## ZnO, Na–N complex (NaZn–NO), most favourable atomic arrangement for each defect charge
DD-r2SCAN results
remark: not checked against measurements
lowest principal value of the elastic dipole (positive if it expands the crystal) (charge +2, Fermi level at the valence band top): 21.7 eV
middle principal value of the elastic dipole (positive if it expands the crystal) (charge +2, Fermi level at the valence band top): 23.4 eV
highest principal value of the elastic dipole (positive if it expands the crystal) (charge +2, Fermi level at the valence band top): 27.9 eV

## F-43m ZnSe host with phosphorus incorporated at 3.12% of the selenium lattice positions (6.9×10²⁰ cm⁻³), periodic neutral impurities, r2SCAN lattice of the undoped host, spin-orbit coupling neglected
LAK on r2SCAN geometries results
remark: the same calculation in HSE06 missed its lab check
rise of the absorption edge (undoped host with as many holes in rigid bands): 0.270 eV
optical effective mass (undoped host with as many holes in rigid bands): 0.718 m_e
unscreened plasma energy (undoped host with as many holes in rigid bands): 1.15 eV

## fluorinated monoclinic HfO2(-111), with 18.3 F per nm², surface O atom (bonded to 3 Hf; 3.1 Å below the adsorbate-free surface's top heavy atom) beside intact adsorbed Si(OEt)4, coverage 0.76 per nm²
r2SCAN ΔSCF on r2SCAN+rVV10 geometries results
remark: its lab check passed, but had no case like this; the surface is metastable, as it has a lower form; a bond of the surface opens
core-level O 1s binding energy (from the vacuum level of the adsorbate-free surface, calibrated to one measured line): 537.79 eV
core-level O 1s binding-energy shift (relative to the substrate's own line): -0.04 eV
initial-state part of the O 1s shift (relative to the substrate's own line): -0.05 eV
final-state (screening) part of the O 1s shift (relative to the substrate's own line): 0.01 eV

## tetragonal (P42/nmc) Hf0.5Zr0.5O2 with Be on 3.12% of the cation sites and compensating vacancies on 1.56% of the O sites, clamped to the polar phase's (111) plane at -2% biaxial strain, in its own lowest orientation, one quasi-random Zr16Hf15BeO63 cell
DFT-LDA results
remark: the same calculation in r2SCAN+rVV10 missed its lab check; the tetragonal cell is distorted, and is tetragonal only on average
energy relative to the polar Pca21 film: -10.7 meV per formula unit

## initially adsorbate-free Al(110) slab with Cl added at an areal density of 4.4 nm⁻², recoil ejection of Cl from the surface, outermost Cl coordinated to 1 Al of the surface, one run after a 4.973 eV kick straight out along the normal, lateral cell area 0.90 nm², 0 K
r2SCAN molecular dynamics results
gain in potential energy (at 10.17 fs): 0.78 eV
gain in potential energy (at 22.26 fs): 1.74 eV
gain in potential energy (at 36.47 fs): 2.49 eV
gain in potential energy (at 50.37 fs): 3.03 eV
gain in potential energy (at 70.02 fs): 3.59 eV
gain in potential energy (at 92.87 fs): 4.01 eV

## clean MgO(100) surface, surface Mg atom (bonded to 5 O, and to O of the adsorbate; level with the adsorbate-free surface's top heavy atom; one of 2 alike) beside intact adsorbed CoCp(CO)2, coverage = 0.71/nm2
PBEsol ΔSCF on r2SCAN+rVV10 geometries results
remark: its lab check passed, but had no case like this; its calibration, in a metal, may not carry over
core-level Mg 2p3/2 binding energy (from the vacuum level of the adsorbate-free surface, calibrated to one measured line): 53.64 eV

## GaSe/ZrSSe van der Waals heterostructure with GaSe below and ZrSSe above, AbbA CbA stacked, ZrSSe sequence S-Zr-Se from the bottom, stacking written from the bottom layer up, anion sites capitalized, lattice mismatch fully accommodated by strain
optB86b-vdW results
remark: not checked against measurements
valence band maximum relative to the vacuum above: -5.981 eV
conduction band minimum relative to the vacuum above: -5.338 eV

## Si(110) with a single hydrogen atom chemisorbed on each first-layer silicon atom, etch step (*Si)(*SiH)2SiF + HF(g) + H2O(g) → (*Si)(*SiH)SiF2 + *SiH2 + H2O(g) (HF breaking the Si-Si chain bond, with H2O as the proton's relay), cell area 1.25 nm²
transition-state theory on r2SCAN+rVV10 results
remark: this method missed its lab check on barriers; a lower path may exist
log10 of the rate constant of crossing the barrier in s⁻¹ (from the adsorbed state, 25 °C): -16.5
log10 of the rate constant of crossing the barrier in s⁻¹ (from the adsorbed state, 250 °C): -4.7
log10 of the rate constant of crossing the barrier in s⁻¹ (from the adsorbed state, 600 °C): 1.6

## an O vacancy near the interface of amorphous La2O3 on amorphous SiO2, 2.4 Å into the amorphous La2O3 from interface 1
r2SCAN meta-GGA results
remark: one site in one model; a lower structure may be missing; the same calculation in HSE06 missed its lab check
transition level above valence band of amorphous La2O3 (+2/+1): 2.47 eV

## Ge(100)-(2×1):I with one I per dimer atom, etch step (*Ge)2(*GeI)GeI + HI(g) → (*Ge)(*GeI)GeI2 + *GeH (HI breaking the Ge-Ge back bond), cell area 1.28 nm²
HSE06-D3(BJ)//r2SCAN+rVV10 results
remark: r2SCAN+rVV10 missed its lab check on barriers; a higher saddle may lie on the way; a lower path may exist
activation barrier (from the adsorbed state): 2.42 eV
transition-state energy (relative to the separated reactants): 2.12 eV
reverse barrier: 1.26 eV
overall barrier (largest rise from any state to a later one): 2.42 eV

## In-Ga-Zn oxide (amorphous, 5:1:6 metal atomic ratio), In atom (with a share of the trapped electrons; neighbours O at 2.10, 2.13, 2.22 and 2.27 Å; nearest metal Zn at 2.84 Å; 2.43 Å from the defect) at an O vacancy holding one H (charge -1; as H on metal; the missing O was bonded to 1 In and 2 Zn; nearest metals Zn at 1.9 Å, Zn at 2.0 Å, In at 2.4 Å, In at 2.7 Å and Zn at 2.8 Å)
r2SCAN meta-GGA results
remark: a learned potential made the glass; metals trap two of the electrons, and in HSE06 such forms are almost never as stable as charge +1
gain of s electrons in the atom's sphere (relative to the same atom without the defect): 0.10

## MoBr on Mo(110) with 6.2 preadsorbed Br atoms per nm², supercell area of 1.12 nm²
rev-vdW-DF2 results
remark: an adsorbed state may be short-lived
shortest bond from adsorbate Mo to surface Mo: 2.45 Å
Mo-Br bond length within the adsorbate: 2.47 Å

## amorphous Ga2O3, O atom (bonded to 3 Ga; 3.44 Å from the defect) at an O vacancy holding one H (charge -1; as H on metal; the missing O was bonded to 3 Ga; nearest metals Ga at 1.7 Å, Ga at 1.9 Å, Ga at 2.1 Å, Ga at 3.1 Å and Ga at 3.3 Å)
LAK on r2SCAN geometries results
remark: such values missed their lab check; a learned potential made the glass; metals trap two of the electrons; includes a lasting rearrangement of the glass
quadrupole coupling C_Q of ¹⁷O: 5.29 MHz

## ZrSi$_2$(021) slab with one Hf atom substituted at the Zr site 4.3 Å below its Si-terminated surface, cell axes ordered c < a < b
rev-vdW-DF2 results
remark: this method missed its lab check on pure metals
substitution energy (Hf taken from solid Hf, Zr returned to solid Zr): 0.29 eV
segregation energy (from the like site 4.6 Å deep, negative if this site is favored): 0.01 eV

## bare hex-La$_2$O$_3$(0001), ordered monolayer of the thiol C6H6S (R-SH → RS* + H*, R = phenyl, H* on a surface anion), coverage 4.99 molecules nm⁻², 2 per surface cell
r2SCAN+rVV10 on rev-vdW-DF2 geometries results
remark: this kind of calculation missed its lab check; such changes were mostly too negative; includes a rearrangement of the surface
change in work function on coating (the step in the vacuum level, with no band bending): 0.17 eV

## amorphous Ga-Zn oxide (Ga:Zn = 1:2), Zn atom (bonded to 4 O; 3.13 Å from the defect) at an O vacancy (charge +2; the missing O was bonded to 2 Ga and 2 Zn; nearest metals Zn at 2.1 Å, Ga at 2.2 Å, Ga at 2.5 Å, Zn at 2.6 Å and Zn at 3.1 Å)
r2SCAN meta-GGA results
remark: not checked against measurements; a learned potential made the glass; includes a lasting rearrangement of the glass; without the cell's charged background, about 0.2 eV higher per unit of positive charge; with the core hole its sign may differ
initial-state Zn 1s binding-energy shift (relative to its element's mean in the defect-free film): -0.05 eV
initial-state Zn 1s binding-energy shift (relative to the same atom without the defect): 0.04 eV

## H transfer to the surface (SiH$_3$N(CH$_3$)$_2$* → SiH$_2$N(CH$_3$)$_2$* + H*) on the Si-terminated NiSi$_2$(111) slab with a preadsorbed Cl layer of 8.7 atoms nm⁻², supercell area of 1.15 nm²
harmonic transition-state theory on RPBE//rev-vdW-DF2 results
remark: the surface itself rearranges; the layer rearranges into a higher form than its reference, and a lower one may exist; may be too fast, as any rise to the separated fragments isn't counted; the reactant is unbound in this method, so this means little
log10 of the forward rate constant in s⁻¹ (200 °C): -12.8
log10 of the forward rate constant in s⁻¹ (300 °C): -8.6
log10 of the forward rate constant in s⁻¹ (400 °C): -5.6

## bare Cu(111) surface, C atom (bonded to 3 H and C; one of 6 alike) of intact adsorbed W(NtBu)2(NMe2)2, coverage = 0.67/nm2
RPBE ΔSCF on r2SCAN+rVV10 geometries results
remark: its lab check passed, but had no case like this; the hole is probably overscreened in this small cell; a charge-transfer final state, so the main line may lie higher
core-level C 1s binding energy (from the Fermi level, calibrated to one measured line): 285.27 eV

## reaction Ru(dmbd)(CO)3* → Ru(dmbd)(CO)2* + CO* on Al-terminated RuAl(100) precovered with 14.9 Al per nm², 1.61 nm² cell, dmbd: 2,3-dimethylbutadiene
harmonic transition-state theory on optB88-vdW//rev-vdW-DF2 results
remark: the same calculation in rev-vdW-DF2 missed its lab check on clean surfaces' barriers; the saddle has no imaginary mode on a rigid slab; the surface itself rearranges; the layer is metastable; the saddle is mainly another motion than the bond's breaking; may be too fast, as any rise to the separated fragments isn't counted
log10 of the reaction probability per collision from the gas (300 °C): 0.0

## fluorinated rutile GeO2(110), with 5.6 terminal F and 5.6 bridging F per nm², recoil ejection of Ge from the surface, kick along the outward normal to the Ge atom, which has 4 Ge-O and 2 Ge-F bonds to the surface and lies 1.96 Å below the highest atom, 1.07 nm² cell at 0 K, one trajectory after a recoil of 17.16 eV, the departing fragment being the kicked atoms with any ligands that hung on them, less any that have broken away
r2SCAN molecular dynamics results
magnetic moment within the departing fragment's atomic spheres (at 94.39 fs): 0.16 μB
magnetic moment within the departing fragment's atomic spheres (at 111.81 fs): 0.00 μB
magnetic moment within the departing fragment's atomic spheres (at 129.59 fs): 0.00 μB

## PtAl$_2$ in Fm-3m, B interstitial defect ($\mathrm{B_{i}}$), B kicks out one Pt and occupies its site, B$_2$H$_6$ and H$_2$ partial pressures of 1 bar each, neglecting compound formation
PBEsol on rescaled r2SCAN geometries results
remark: not checked against measurements; the lowest interstitial has a host atom off its site, which may take a high barrier to reach; in the undisturbed crystal it would dissolve less, bind to vacancies much more strongly and perhaps move faster
log10 of the solubility in B atoms per host atom (100 °C): -9.3
log10 of the solubility in B atoms per host atom (400 °C): -2.5

## c-BN, Mg–C complex (MgB–CB), charge +1, spin 1/2, about Cs symmetry, nucleus: B with 4 N at 1.52 to 1.57 Å, 1.52 Å from the atom with the most spin
r2SCAN on HSE06 geometries results
remark: in a test radical the isotropic part was over 25% off the all-electron value
isotropic ¹¹B hyperfine coupling a: -15.4 MHz
axial ¹¹B hyperfine coupling b (A∥ = a + 2b): 0.88 MHz

## In-Ga-Zn oxide (amorphous, 2:1:3 metal atomic ratio), O atom (bonded to 3 In and 1 Zn; 3.55 Å from the defect) at an O vacancy with one H 2.2 Å away (charge -1; as H on metal; the missing O was bonded to 1 Ga and 2 Zn; the metals nearest to the vacant site are In at 1.6 Å, In at 1.8 Å, Ga at 2.5 Å, Zn at 2.6 Å and Zn at 3.2 Å)
r2SCAN meta-GGA results
remark: not checked against measurements; a learned potential made the glass; the structure isn't a minimum in HSE06; metals trap two of the electrons, and in HSE06 such forms are almost never as stable as charge +1; includes a lasting rearrangement of the glass; without the cell's charged background, about 0.2 eV higher per unit of positive charge; with the core hole its sign may differ
initial-state O 1s binding-energy shift (relative to its element's mean in the defect-free film): 0.34 eV
initial-state O 1s binding-energy shift (relative to the same atom without the defect): -0.13 eV

## rutile SnO2 in P42/mnm, Mn on Sn's site, neutral, 3 unpaired electrons, averaged over directions
r2SCAN + T-matrix and Boltzmann transport results
remark: this method missed its lab check; leaves out scattering by the defect's spin or reorientation
lattice thermal conductivity at 300 K (1e17 defects/cm³): 47.1 W/(m K)
lattice thermal conductivity at 300 K (1e18 defects/cm³): 47.1 W/(m K)
lattice thermal conductivity at 300 K (1e19 defects/cm³): 46.3 W/(m K)
lattice thermal conductivity at 300 K (1e20 defects/cm³): 40.8 W/(m K)
lattice thermal conductivity at 300 K (1e21 defects/cm³): 24.8 W/(m K)